SevenNet-0 (machine-learned potential) gives a sheet of Mo2TeSe3 (remark: doubtful) a mixing enthalpy ΔH_mix with respect to MoTe2 and MoSe2 in the same 2D structure of -4.260 meV atom⁻¹. PBE predicts that a free-standing 2D crystal of Mo2Te3Se (remark: doubtful: it includes the strain energy of another functional's geometry) has a mixing enthalpy ΔH_mix with respect to MoTe2 and MoSe2 in the same 2D structure of -19.00 meV atom⁻¹. HSEsol predicts that a free-standing 2D crystal of Mo3Te2Se4 (remark: doubtful: it includes the strain energy of another functional's geometry) has a mixing enthalpy ΔH_mix with respect to MoTe2 and MoSe2 in the same 2D structure of 8.274 meV atom⁻¹.